DFT results

r2SCAN meta-GGA run on NbCo₄Ag intermetallic in F4̄3m, cubic, neutral interstitial H (Hᵢ), 24-atom cell, from the pure elements finished: E_form = 0.45 eV
PBEsol+DMFT run on NiAuSn₂ intermetallic in Pmmn, orthorhombic, (001) surface plane, 9.0 Å film finished: calculated electronic band gap = 0.00 eV
MGGAC run on CaCu₂In intermetallic in Pmma, orthorhombic finished: N(E) within ~0.2 eV of EF = 0.394 states/eV per atom
optB88-vdW run on Fe₂TiO₅ (ferric titanate) in C2/c, monoclinic, substitutional Ni on the Fe site (NiFe), 1 in 8 (remark: doubtful: it includes the strain energy of another functional's geometry) finished: substitutional energy = 1.75 eV
r2SCAN+rVV10 run on TaB₂ (tantalum diboride) in I4₁/amd, tetragonal finished: N(E) within ~0.2 eV of EF = 0.288 states/eV per atom
r2SCAN meta-GGA run on Ti₃Ta₃Ge₄ (titanium tantalum germanide) in Amm2, orthorhombic finished: N(E) within ~0.4 eV of EF = 0.360 states/eV per atom
HSEsol run on AuCuSn2 in P-3m1, (10-10) surface, 3.7 Å film finished: vacuum work function = 4.49 eV
PBEsol+DMFT run on VB2F8 in C2/m, neutral B interstitial, 33-atom cell finished: largest lasting magnetic moment of any d shell in the paramagnetic regime = 3.676 μB, max. instantaneous d moment = 3.722 μB
HISS run on NpO₂F₂ (neptunyl(VI) fluoride) in R3̄m, rhombohedral, ultrathin sheet, 1 layer finished: effective mass of electrons = 6.23 m_0
EAM (force field) run on AuAg3 in C2/m, (010) surface, 4.3 Å film finished: specific surface energy = 1.14 J/m^2
HSE06 hybrid DFT run on Y₅Zn₂Bi intermetallic in I4/mcm, tetragonal, substitutional Zr on the Y site (ZrY) (14-fold site), 1 in 20 (remark: doubtful: it includes the strain energy of another functional's geometry) finished: substitutional energy = 0.87 eV
DFT-LDA run on 1T-zirconium ditelluride, substitutional Ru on the Zr site (RuZr), 1 in 9 (remark: doubtful: it includes the strain energy of another functional's geometry) finished: substitutional energy = 2.93 eV